DFT results

With r2SCAN+rVV10, we obtain for orthorhombic SrSn(001) deposited on tetragonal RbN3(100) (remark: this method failed a lab check: work of separation) a work of separation (WoS) of 0.624 J/m².
With r2SCAN+rVV10, we obtain for tetragonal AuI(001) deposited on cubic YN(100) a work of separation (WoS) of 0.391 J/m², a closest atomic contact across the interface of 2.96 Å and an interface dipole of 0.530 eV.
Calculations on Fm-3m SnTe(100) on I4/mmm CaO2(001), fit 2 with r2SCAN+rVV10 yield a work of separation (WoS) of 0.602 J/m², a closest atomic contact across the interface of 1.93 Å and an interface dipole of -0.181 eV.
Calculations on C49 HfGe2(021) deposited on monoclinic MgGeO3(110) with r2SCAN+rVV10 (remark: this method failed a lab check: work of separation) yield a work of separation (WoS) of 0.742 J/m².
Calculations on orthorhombic Y4C5(100) deposited on monoclinic InGa3N4(010) [wurtzite (11-20)] with r2SCAN+rVV10 (remark: this method failed a lab check: work of separation) yield a work of separation (WoS) of 1.72 J/m².
Calculations on hexagonal MoS2(0001) deposited on trigonal CaI2(0001) with r2SCAN+rVV10 yield a work of separation (WoS) of 0.204 J/m², a closest atomic contact across the interface of 3.66 Å and an interface dipole of 0.137 eV.
With r2SCAN+rVV10, we obtain for body-centered cubic Li(110) deposited on rhombohedral MgCN2(01-12), fit 2 (remark: this method failed a lab check: work of separation) a work of separation (WoS) of 0.461 J/m².
With r2SCAN+rVV10, we obtain for P63/m Ba4Ta2O9(10-12) on Pmn21 AgCu2PS4(110) a work of separation (WoS) of 0.535 J/m², a closest atomic contact across the interface of 1.99 Å and an interface dipole of -0.783 eV.
Calculations on Pm-3m Ca3BiN(100) on Pm-3m Ca3SnO(100), fit 2 with r2SCAN+rVV10 yield a work of separation (WoS) of 2.52 J/m², a closest atomic contact across the interface of 2.36 Å and an interface dipole of -0.159 eV.
Calculations on monoclinic La2Si2O7(001) deposited on cubic AlAs(100), fit 2 with r2SCAN+rVV10 yield a work of separation (WoS) of 1.07 J/m², a closest atomic contact across the interface of 1.76 Å and an interface dipole of -2.18 eV.
With r2SCAN+rVV10, we obtain for orthorhombic YF3(010) deposited on hexagonal BN(0001) a work of separation (WoS) of 0.268 J/m², a closest atomic contact across the interface of 2.82 Å and an interface dipole of 0.148 eV.
Calculations on rhombohedral BiFeO3(11-20) deposited on cubic PbTiO3(110) with r2SCAN+rVV10 yield a work of separation (WoS) of 2.58 J/m², a closest atomic contact across the interface of 1.92 Å and an interface dipole of 0.405 eV.